{"compound": "a-SiBCN (8 at.% H, Si28B24N54C8H10 supercell)", "system": "reaction B-N + HBr → B-Br + H-N of one molecule with one B-N bond, at one 1.46 Å bond picked for a low transition state, with the attacked B bonded to 2 N and 1 C, and the leaving N to 1 B and 2 Si at angles of 109° and 114° to the bond, in the product", "method": "r²SCAN+rVV10", "remark": "the glass is a bond-switching model; the molecule falls apart with no barrier; the attacked bond doesn't fully break", "distance between the attacked B and the leaving N [angstrom]": 1.63, "r(B_attacked–Br_molecule) [angstrom]": 2.20, "distance of the transferred hydrogen atom from the molecule's bromine atom [angstrom]": 2.57, "distance between the leaving N and the transferred H [angstrom]": 1.03}
{"compound": "zircon-type HfSiO4", "system": "defect pair of a lanthanum atom occupying a hafnium lattice site and an oxygen monovacancy, charge +2, spin 1/2, about C1 symmetry, nucleus: O with 1 Si at 1.64 Å and 2 Hf at 2.11 to 2.26 Å, 2.68 Å from the atom with the most spin", "method": "HSE06", "remark": "the defect's images may have set the spin's place", "isotropic hyperfine parameter a for ¹⁷O [MHz]": -5.55, "¹⁷O anisotropic hfi parameter (A∥ − a)/2 [MHz]": -2.38, "¹⁷O quadrupole coupling constant [MHz]": 3.35, "EFG asymmetry parameter η": 0.82, "net spin within the atom's Voronoi cell [electrons]": 0.012, "s-orbital spin population in the atom's PAW sphere [electrons]": 0.001}
{"compound": "non-crystalline In–Ga–Zn oxide with [In]:[Ga]:[Zn] = 4:1:1", "system": "O atom (of a hydroxyl; neighbours In at 2.09 Å (which has 6 O), In at 2.19 Å (5 O); H at 0.976 Å; 0.98 Å from the defect) at interstitial H (charge +1; as a hydroxyl; nearest metals Zn at 2.5 Å, In at 2.6 Å, In at 2.6 Å, In at 3.3 Å and Zn at 3.4 Å), convolved with a 1 eV broadening function, energies calibrated on the observed peak of ZnO", "method": "LAK with a full core hole on r²SCAN geometries", "remark": "such values missed their lab check; a learned potential made the glass", "O K-edge absorption onset at a cross section of 0.25 Mb [eV]": 533.27, "O K-edge absorption centroid position in the 528–548 eV window [eV]": 539.21, "1st peak energy in O K-XANES (of 2 peaks) [eV]": 535.8, "O K-edge absorption peak energy (2nd of 2 peaks) [eV]": 538.8}
{"compound": "amorphous ternary oxide containing gallium and zinc in a mole ratio of 2 to 1", "system": "Ga atom (bonded to 4 O at 1.83 to 1.87 Å) (the highest in coupling of 3 such), pristine structure from quench run 6", "method": "HSE06 on r²SCAN geometries", "remark": "such values missed their lab check; a learned potential made the glass", "⁷¹Ga C_Q [MHz]": 7.5}
{"compound": "non-crystalline In–Ga–Zn oxide with [In]:[Ga]:[Zn] = 1:1:2", "system": "O atom (bonded to 1 Ga and 3 Zn; 3.01 Å from the defect) at an O vacancy (charge +2; the missing O was bonded to 2 Ga and 1 Zn; nearest metals Zn at 2.6 Å, Ga at 2.9 Å, Ga at 3.0 Å, Zn at 3.1 Å and Zn at 3.2 Å)", "method": "r²SCAN", "remark": "not checked against measurements; a learned potential made the glass; includes a lasting rearrangement of the glass; without the cell's charged background, about 0.2 eV higher per unit of positive charge; with the core hole its sign may differ", "O 1s BE shift (initial state only) vs. mean O BE of the defect-free film [eV]": 0.98, "initial-state oxygen 1s core-electron binding energy minus that of the same atom without the defect [eV]": 0.41}
{"compound": "amorphous ternary oxide containing indium and gallium in a mole ratio of 2 to 1", "system": "In atom (neighbours O at 2.04, 2.10, 2.11 and 2.14 Å; nearest metal Ga at 3.38 Å; 4.35 Å from the defect) at an O vacancy (charge +1; the missing O was bonded to 2 In and 1 Ga; nearest metals In at 2.0 Å, Ga at 2.0 Å, In at 2.0 Å, In at 3.5 Å and In at 3.9 Å)", "method": "r²SCAN", "remark": "not checked against measurements; a learned potential made the glass; the structure isn't a minimum in HSE06; it may ionize in a larger cell; this method's Ga and In couplings were 30 to 70% too small in two measured radicals; the isotropic part lacks core polarization; this form is never the stable one in HSE06", "Fermi contact term for ¹¹⁵In [MHz]": 125, "¹¹⁵In hyperfine interaction along the principal axis of weakest coupling [MHz]": 123, "principal ¹¹⁵In hyperfine coupling constant of intermediate magnitude [MHz]": 124, "principal ¹¹⁵In hyperfine coupling constant of greatest magnitude [MHz]": 127}
{"compound": "amorphous ternary oxide containing indium and zinc in a mole ratio of 1 to 3", "system": "O atom (bonded to 4 Zn; 2.62 Å from the defect) at interstitial H (charge -1; as H on metal; nearest metals Zn at 1.6 Å, Zn at 1.7 Å, Zn at 2.0 Å, Zn at 2.6 Å and Zn at 3.4 Å)", "method": "r²SCAN", "remark": "such values missed their lab check; a learned potential made the glass; usually not the lowest form at this charge; the sign means little, as η is near 1", "¹⁷O quadrupole coupling constant (C_Q) [MHz]": -2.12, "EFG asymmetry parameter η": 0.94}
{"compound": "AlN(0001), with OH on three in four of the top Al atoms and H2O on the rest, after adsorbing 8.0 HCl per nm²", "system": "removal of one surface atom as AlCl3(g), 1.00 nm² cell", "method": "rev-vdW-DF2//r²SCAN+rVV10", "remark": "not checked against measurements; a rebuilt layer, which a real surface needn't reach; an upper bound; the polar slab has an unscreened field; the starting surface has a lower form", "E_removal (easiest site found, any ligands from the surface) [eV]": 2.88}
{"compound": "wurtzite Zn0.67Mg0.33O with 8.33% of the anions replaced by S", "system": "zero pressure, one Zn32Mg16O44S4 SQS", "method": "r²SCAN+rVV10", "average Born dynamical charge of O transverse to the c axis [e]": -2.02, "mean transverse (Born) effective charge Z*_T of O for displacement and polarization along c [e]": -2.08}
{"compound": "amorphous In-Ga oxide (In:Ga = 1:2)", "system": "Ga atom (bonded to 4 O; 3.09 Å from the defect) at an O vacancy with one H 2.3 Å away (charge -1; as H on metal; the missing O was bonded to 1 In and 3 Ga; the metals nearest to the vacant site are Ga at 1.6 Å, Ga at 1.7 Å, Ga at 2.3 Å, In at 2.7 Å and Ga at 3.3 Å)", "method": "LAK on r²SCAN geometries", "remark": "such values missed their lab check; a learned potential made the glass; metals trap two of the electrons, and in HSE06 such forms are almost never as stable as charge +1", "⁷¹Ga C_Q [MHz]": 14.3}
{"compound": "gaseous Ge(NMe2)2", "system": "name: bis(dimethylamido)germanium", "method": "G0W0@ωB97X-D3(BJ)//ωB97X-D3(BJ)", "binding energy of occupied level 7, counted from the highest, with levels of like energy grouped [eV]": 14.7, "binding energy of occupied level 8, counted from the highest, with levels of like energy grouped [eV]": 15.2, "binding energy of occupied level 9, counted from the highest, with levels of like energy grouped [eV]": 15.4, "binding energy of occupied level 10, counted from the highest, with levels of like energy grouped [eV]": 15.7, "binding energy of occupied level 11, counted from the highest, with levels of like energy grouped [eV]": 17.1, "binding energy of occupied level 12, counted from the highest, with levels of like energy grouped [eV]": 19.9}
{"compound": "reaction Ni(tmeda)Cl2* → Ni(tmeda)Cl* + Cl* on Ni/Si-terminated NiSi(111) precovered with 3.9 I per nm²", "system": "1.54 nm² cell, tmeda: tetramethylethylenediamine", "method": "rev-vdW-DF2", "length of the breaking Ni-Cl bond in the transition state [angstrom]": 2.71, "magnitude of the imaginary frequency at the transition state in the rigid-slab approximation [cm^-1]": 23, "net Bader charge of the adsorbate at the transition state [e]": -0.36, "ΔZPE‡ (forward) [eV]": 0.00}
{"compound": "amorphous ternary oxide containing indium and zinc in a mole ratio of 1 to 5", "system": "O atom (bonded to 4 Zn; 3.46 Å from the defect) at interstitial H (charge -1; as a hydroxyl; nearest metals Zn at 2.5 Å, Zn at 2.5 Å, Zn at 2.6 Å, Zn at 2.7 Å and In at 2.9 Å)", "method": "HSE06 on r²SCAN geometries", "remark": "such values missed their lab check; a learned potential made the glass; it may ionize in a larger cell; metals trap two of the electrons, and in HSE06 such forms are almost never as stable as charge +1; includes a lasting rearrangement of the glass", "¹⁷O quadrupole coupling constant (C_Q) [MHz]": -0.74}
{"compound": "amorphous Ga-Zn oxide (Ga:Zn = 5:1)", "system": "O atom (of a hydroxyl; neighbours Ga at 1.90 Å (which has 4 O), Ga at 2.04 Å (5 O); H at 0.982 Å; 0.98 Å from the defect) at interstitial H (charge +1; as a hydroxyl; nearest metals Ga at 2.3 Å, Ga at 2.4 Å, Ga at 2.6 Å, Zn at 2.6 Å and Ga at 3.1 Å), 1 eV broadening, energy scale calibrated to ZnO's measured peak", "method": "r²SCAN with a full core hole", "remark": "such values missed their lab check; a learned potential made the glass", "O K-edge absorption onset at a cross section of 0.25 Mb [eV]": 534.17, "O K-edge absorption centroid position in the 528–548 eV window [eV]": 539.63, "1st peak energy in O K-XANES (of 2 peaks) [eV]": 536.8, "O K-edge absorption peak energy (2nd of 2 peaks) [eV]": 545.8}
{"compound": "oxygen vacancy with incorporated hydrogen near the interface between amorphous HfO2 and the amorphous Al2O3 beneath it", "system": "0.1 Å deep in a-Al2O3, measured from interface 1", "method": "TASK", "remark": "one site in one model; the same calculation in HSE06 missed its lab check", "+1/-1 trap level above the valence band edge of amorphous HfO2 [eV]": 4.36}
{"compound": "Si2N2O in the amorphous state", "system": "reaction Si-O + CH3OH → Si-OCH3 + H-O of one molecule with one Si-O bond, one bond chosen as representative, 1.64 Å long, coordination 1 O + 3 N at the attacked Si and 2 Si at the leaving O, angle at that O 114°", "method": "transition-state theory on r²SCAN+rVV10", "remark": "not checked against measurements; a learned potential made the glass; other bonds change too; may be several orders of magnitude too high; includes the molecule's move from another atom, where it may react more easily; the attacked bond doesn't fully break; a higher saddle may lie on the way; no tunnelling or back reaction", "intrinsic rate constant at 25 °C with the molecule in place at the bond (log10 of the value in s⁻¹)": -15.2}
{"compound": "oxygen vacancy with incorporated hydrogen near the interface between amorphous Al2O3 and the amorphous SiO2 beneath it", "system": "2.6 Å deep in a-Al2O3, measured from interface 1", "method": "HISS", "remark": "one site in one model; includes a wider rearrangement of the stack; not checked against measurements", "H binding energy at fixed charge state q = 0 (free-atom reference, positive = bound) [eV]": 2.56}
{"compound": "Al7BN8", "space_group": "Cm, monoclinic", "system": "cobalt at an interstitial site, atomically ordered alloy", "method": "r²SCAN with HSE06 band edges", "remark": "a lower state may be missing; less sure for a partly filled d or f shell; an unsure finite-size correction; the host's gap may be too narrow", "(+3/+1) CTL above the VBM [eV]": 0.76, "(+3/+1) CTL below the CBM [eV]": 4.33}
{"compound": "alpha-Ti", "space_group": "P63/mmc", "system": "Nb migration by the vacancy mechanism, path: the lowest for long-range travel within one plane, on Ti's site, paired with a vacancy of Ti", "method": "r²SCAN", "barrier height for migration [eV]": 0.47}
{"compound": "O-site F dopant in a-InGaZnO4", "system": "O site with d(O–Ga) = 1.83 Å and d(O–Zn) = 1.93, 1.96 Å in the defect-free cell", "method": "r²SCAN", "remark": "a learned potential made the glass; not checked against measurements; one site in one model; includes a lasting rearrangement of the glass", "ΔE_rxn of O vacancy filling (½F2 reference, charge 0 → +1, E_F = E_C, negative when favored) [eV]": -5.09, "ΔE_rxn of O vacancy filling (½F2 reference, charge +2 → +1, E_F = E_C, negative when favored) [eV]": -4.12}
{"compound": "β-Si3N4", "system": "defect pair of a germanium atom occupying a silicon lattice site and a hafnium atom occupying a silicon lattice site, total spin moment of 1 μB in the -1 charge state and 0 μB in the -2 charge state, with a metastable structure in the -2 charge state", "method": "HISS", "remark": "one charge is never the lowest (negative U); such values missed their lab check", "luminescence band width at 0 K for capture of a hole by the defect with charge -2 [eV]": 0.79}
{"compound": "Ga vacancy (V_Ga) near the heterojunction of pseudomorphic Al0.5Ga0.5N with GaN(0001)", "system": "1.6 Å into GaN from interface 2, N-face GaN (000-1) / Al0.5Ga0.5N, 4-fold N coordination", "method": "TASK", "remark": "one site in one model; one charge is only metastable; the defect moves or rebonds away from this site; a broken-symmetry spin state; the same calculation in HSE06 missed its lab check", "E(+2/+1) − E_V, with E_V of GaN [eV]": -0.16}
{"compound": "acetic acid adsorbed on fluorinated monoclinic ZrO2(001), with 7.5 bridging F per nm²", "system": "not dissociated, surface concentration 0.93E14 cm-2", "method": "r²SCAN+rVV10", "shortest adsorbate–surface O–Zr distance [angstrom]": 2.22, "shortest H-bond length, O-H···O, measured from the adsorbate's H to the acceptor O [angstrom]": 1.50, "largest O-H bond length change upon adsorption [angstrom]": 0.067, "largest C-O bond length change upon adsorption [angstrom]": -0.065, "maximum change in C–C bond length upon adsorption [angstrom]": -0.009}
{"compound": "Co at the Σ5 (310)[001] symmetric tilt grain boundary in fcc Ir", "system": "substitutional solute on the Ir site, 1.07 atoms nm⁻²", "method": "LDA + Landauer transport", "remark": "the same calculation in r2SCAN missed its lab check on pure metals' clean boundaries; the solute hardly binds there; the solute's site lies off the boundary plane; what a magnetic solute adds depends strongly on the functional; the functionals differ on the solute's moment; may not be converged", "spin-up specific resistance [fΩ m²]": 1.55, "spin-down specific resistance [fΩ m²]": 1.56}